Li2SeI6 (R-3), sheet, 2 layers
functional: r2SCAN+D3(BJ)
electron affinity: 4.71 eV

HgCu2GeSSe3 (Cm, No. 8), (0 1 0) facet, 16.1 Å film
functional: HSE06
remark: doubtful: it includes the strain energy of another functional's geometry
surface energy: 0.39 J/m2

NbSiC2 (Pmn21, No. 31)
functional: r2SCAN+rVV10
density of states within about 0.4 eV of the Fermi level: 0.413 states/eV per atom

Sr2ZnAl3 (Cm), Ba substituting for Sr (site 2 of 2), 1 in 8
functional: SevenNet-0 (machine-learned potential)
substitution energy: 0.11 eV

HgCd4Se5 (R3m, No. 160), (11-20) facet, 4.3 Å film
functional: PBEsol
surface energy: 0.26 J/m2

NiPd3Co2 (Cm, No. 8)
functional: PBEsol
density of states within about 0.4 eV of the Fermi level: 1.183 states/eV per atom
spin polarisation near the Fermi level: -64.19 %
largest spin moment on one atom: 1.945 μB

HgBa2S3 (Pnma, No. 62)
functional: HSE06
lattice constant a: 8.978 Å
lattice constant b: 4.361 Å
lattice constant c: 17.38 Å

Hg2Cd4Mg2AsTe7 (P1, No. 1), close pair
functional: HSE06
remark: doubtful: it includes the strain energy of another functional's geometry
interaction energy of the pair (negative for attraction): -0.110 eV

AuAg4Sn (Amm2), (110) surface, 7.7 Å film
functional: PBEsol
remark: doubtful: the cells may differ in a second way, such as a distortion that only some of them made, so their differences needn't come from the stated change
density of states within about 0.2 eV of the Fermi level: 0.326 states/eV per atom

PtY2 (Pnma, No. 62), (0 0 1) facet, 17.4 Å film
functional: HSE06
calculated band gap: 0.00 eV

ZnAuPdMg (F-43m, No. 216), (1 1 0) facet, 6.6 Å film
functional: PBEsol
surface energy: 1.12 J/m2

ZnMg2Te3 (Cc, No. 9), (0 1 0) facet, 13.4 Å film
functional: LDA
ionization potential: 5.86 eV

Sn2Te5 (C2/m, No. 12)
functional: PET-MAD-S 1.6 (machine-learned potential)
formation energy: -0.10 eV/atom

InAlGa2P3As (Pm)
functional: PET-OMat-S (machine-learned potential)
transverse speed of sound in a polycrystal: 3.131 km/s
elastic Debye temperature: 364.8 K

NbScC2 (P63/mmc, No. 194), La replacing Sc, 1 in 8
functional: PET-OMat-S (machine-learned potential)
substitution energy: 1.39 eV

AlIr2Mo (P4/mmm, No. 123)
functional: r²SCAN
formation energy: -0.68 eV/atom